defect chalcopyrite CdAl2S4 was studied in HSE06+BSE, where its n at 589 nm including e–h interaction equals 2.417.
Within G0W0+BSE, ordered Ba0.5Sr0.5Ga2O4 (space group P-31m) is found to have a n at 589 nm including e–h interaction of 1.875.
MgLa2SiO6 (space group R-3) (lattice fixed to that of MgY2SiO6) was studied in HSE06+BSE, where its n at 589 nm including e–h interaction equals 2.150.
Sr3ZnO4 (space group Cmmm) was studied in HSE06+BSE, where its n at 589 nm including e–h interaction equals 2.137.
Within HSE06+BSE, BeSe (space group P4/nmm) (uniaxial strain ∥ [100]: +1%) is found to have a n at 589 nm including e–h interaction of 2.519.
Within HSE06+BSE, stishovite (SiO2) (space group P4_2/mnm) (uniaxial strain ∥ [100]: -2%) is found to have a n at 589 nm including e–h interaction of 1.850. Experimentally, unstrained SiO2 (stishovite, P42/mnm) has a refractive index of 1.799 (at 589 nm, single value).
MgLa2SnO6 (space group R-3) was studied in HSE06+BSE, where its n at 589 nm including e–h interaction equals 2.108.
Within HSE06+BSE, ordered Rb0.25K0.5Na0.25Br (space group P2/m) is found to have a n at 589 nm including e–h interaction of 1.828.
Within HSE06+BSE, ordered Ga0.75Al0.25N (space group R3m) is found to have a n at 589 nm including e–h interaction of 2.351.
Within HSE06+BSE, Rb2Li2ThO4 (space group C2/m) ((010) biaxial strain, ε = +2.25%) is found to have a n at 589 nm including e–h interaction of 1.911.
Within G0W0+BSE, orthorhombic BeSiN2 (space group Pna21) (+1.6% biaxial strain in the (001) plane, other dimensions held) is found to have a n at 589 nm including e–h interaction of 2.122.
Zn2SnSiO6 (space group R3) was studied in HSE06+BSE, where its n at 589 nm including e–h interaction equals 2.002.
Within HSE06+BSE, K2ZnGeO4 (space group I-4) (lattice fixed to that of K2CdGeO4) is found to have a n at 589 nm including e–h interaction of 1.853.
ordered Ge0.5Si0.5O2 (space group Cmmm) was studied in HSE06+BSE, where its n at 589 nm including e–h interaction equals 1.885.
Within HSE06+BSE, ordered Ga0.4Al0.6N (space group Imm2) (at p = 20 GPa) is found to have a n at 589 nm including e–h interaction of 2.253.
Tl2CdZnF6 (space group P4/mmm) (at 4 GPa) was studied in HSE06+BSE, where its n at 589 nm including e–h interaction equals 1.955.